Simulation summary

* Sc2Co12P7 (P-6, #174), neutral Co antisite on the Sc site (Co_Sc) (12-fold site), 42-site supercell: PBEsol+DMFT largest lasting moment of a d shell in the paramagnet 0.823 μB, largest instantaneous moment of a d shell 1.624 μB
* CoAlGe (P4/nmm), (100) surface, 7.8 Å film: PBEsol+DMFT largest lasting moment of a d shell in the paramagnet 0.193 μB, largest instantaneous moment of a d shell 1.359 μB, mass enhancement of the quasiparticles 1.279